First-principles data

Task: estimate the r2SCAN+rVV10 result for a free-standing (110) film of 8 cation layers cut from cubic (Fm-3m) ZrO2 (bare) (remark: not checked against measurements; the film left that phase as it relaxed, and what it became depends on the search).
Answer: mean bond length in cation layer 1 (counted from the surface, mean of both faces) 2.110 Å, mean bond length in cation layer 2 (counted from the surface, mean of both faces) 2.144 Å, mean bond length in cation layer 3 (counted from the surface, mean of both faces) 2.124 Å and mean bond length in cation layer 4 (counted from the surface, mean of both faces) 2.155 Å

Q: What does r2SCAN+rVV10 give for a vacuum-separated Hf0.5Zr0.5O2 (011) slab containing 8 cation planes and constructed from the non-centrosymmetric orthorhombic structure (space group Pca2_1) (polar axis c, Hf and Zr in alternate planes, at -3% biaxial strain, with 1 × (OH⁻ added on the positive face and H⁺ added on the negative face) per 35 Å² cell) (remark: not checked against measurements)?
A: The mean bond length in cation layer 1 (counted from the polarization's positive face) is 2.069 Å, the mean bond length in cation layer 2 (counted from the polarization's positive face) is 2.103 Å, the mean bond length in cation layer 3 (counted from the polarization's positive face) is 2.124 Å, the mean bond length in cation layer 4 (counted from the polarization's positive face) is 2.119 Å, the mean bond length in cation layer 5 (counted from the polarization's positive face) is 2.121 Å and the mean bond length in cation layer 6 (counted from the polarization's positive face) is 2.119 Å.

Task: estimate the r2SCAN+rVV10 result for an unsupported (110) nanosheet comprising 6 cationic layers of orthorhombic Pbcn-HfO2 (Miller indices referred to a 4.9 × 5.7 × 5.2 Å cell, clean surface) (remark: not checked against measurements).
Answer: mean bond length in cation layer 1 (counted from the surface, mean of both faces) 2.054 Å, mean bond length in cation layer 2 (counted from the surface, mean of both faces) 2.079 Å and mean bond length in cation layer 3 (counted from the surface, mean of both faces) 2.080 Å

Task: estimate the r2SCAN+rVV10 result for an unsupported GaN(100) film (NaCl structure, Fm-3m, 12 cation layers) (clean surface) (remark: not checked against measurements).
Answer: mean bond length in cation layer 1 (counted from the surface, mean of both faces) 2.100 Å, mean bond length in cation layer 2 (counted from the surface, mean of both faces) 2.110 Å, mean bond length in cation layer 3 (counted from the surface, mean of both faces) 2.107 Å, mean bond length in cation layer 4 (counted from the surface, mean of both faces) 2.108 Å, mean bond length in cation layer 5 (counted from the surface, mean of both faces) 2.108 Å and mean bond length in cation layer 6 (counted from the surface, mean of both faces) 2.108 Å